NbV3Ir4 (space group #139) by r2SCAN (remark: doubtful: the cell and its end members may not have kept one structure) → energy of mixing from NbIr and VIr in the P4/mmm structure 27.11 meV/atom